Simulation summary

[r2SCAN+rVV10 with HSE06 band edges] SbSiTe3 (R-3), vacant Sb site, in the growth environment that most promotes this defect (remark: From another starting structure this defect rearranged the whole cell, so a lower form exists, its energies are upper limits, and its levels may be wrong): defect formation energy at mid-gap = -0.26 eV
[r2SCAN+rVV10] CdSnAsP (I-42d), random alloy: cell volume per atom = 26.5 Å³ per atom
[r2SCAN with HSE06 band edges] double perovskite Ca3TeO6, H interstitial defect: full width at half maximum of the emission band at 300 K for hole capture at charge -1 = 0.75 eV
[r2SCAN meta-GGA] α-Al2O3, C atom occupying an Al lattice site adjacent to a Si atom occupying an Al lattice site (remark: C_Al–Si_Al(-2) has rearranged away from the named sites; the host may rearrange around C_Al–Si_Al(-2)): ε(2-/1-) − E_v = 4.86 eV
[r2SCAN meta-GGA] (101) ErTiSi surface (P4/nmm), terminated by Er over Er and, on the other side, terminated by Ti over 2 Si: mean surface excess energy per unit area = 1.86 J m⁻², average of the principal surface stresses (mean of both faces, tension positive) = 0.6 N/m
[PBE0] o-HfO2 (Pca21), Mg atom occupying a Hf lattice site adjacent to a Sc atom occupying a Hf lattice site: ε(1-/0) − E_v = 1.26 eV, ε(3-/1-) − E_v = 2.08 eV
[r2SCAN meta-GGA] C54-TiSi2, dilute Y solute (remark: it replaces Ti; with a chemical potential of -1.59 eV for the replaced atom): solution energy relative to the elemental solute = 0.75 eV
[HSE06 hybrid DFT] Ag2CuAsO4 (P1), Si on As's site: ε(1-/0) − E_v = 0.68 eV, E_c − ε(1-/0) = 0.41 eV
[PBE0] ZrSiO4 (I41/amd), P atom occupying a Si lattice site adjacent to a P atom occupying a Si lattice site: ε(0/2+) − E_v = 5.76 eV, ε(2-/0) − E_v = 6.21 eV
[r2SCAN meta-GGA] (103) YbPd2Ge2 surface (I4/mmm), terminated by Pd over Ge: work function = 4.18 eV
[r2SCAN meta-GGA] wurtzite BeO (P63mc): calculated direct band gap = 8.55 eV; vs expt.: band gap 10.6 eV
[PBE0] rocksalt MgO, Ti atom occupying a Mg lattice site adjacent to a vacant Mg site: ε(1+/2+) − E_v = 0.43 eV, ε(0/1+) − E_v = 0.80 eV, ε(1-/0) − E_v = 4.35 eV, ε(2-/1-) − E_v = 6.23 eV
[HSE06 hybrid DFT] α-BeI2 (Ibam), interstitial H: ε(1-/1+) − E_v = 1.67 eV, E_c − ε(1-/1+) = 3.11 eV
[r2SCAN+rVV10 with HSE06 band edges] C12H16CaK2N12O16 (C2/m), vacant N site, at (x, y, z) = (0, 0.15, 0), Wyckoff 4g (remark: further charges may be stable): full width at half maximum of the emission band at 300 K for electron capture at charge +1 = 0.96 eV
[r2SCAN meta-GGA] (10-10) Mg3Ta6O11 surface (P-3m1), terminated by a half layer of O over MgO: azimuthally averaged tensile surface stress = -0.7 N/m
[HSE06 hybrid DFT] B-Ta2O5, Pd interstitial defect (remark: further charges may be stable): ε(0/1+) − E_v = 2.96 eV, E_c − ε(0/1+) = 1.74 eV